Simulation summary

With HSE, we obtain for KRb3Cl8F4 in I4/mmm an alloy formation enthalpy from the P4/mmm parent compounds RbCl₂F and KCl₂F of 1.152 meV/atom.
Calculations on Zr₈Sn₂C₄SbAs in Imm2 with WC yield a calculated E_gap of 0.00 eV.
With GGA-PBEsol, we obtain for In substituting for Cd in CdZn3S2Se2 in Cm (1 in 4) a substitution energy of 1.21 eV.
Calculations on neutral antisite Ga on the Mg sublattice (next to 8 Au, 2 Ga and 4 Mg) in Mg₅Au₆Ga in C2/m (24 atoms per supercell) with r²SCAN (remark: doubtful) yield a DOS near EF (about ±0.4 eV) of 0.313 states/eV per atom.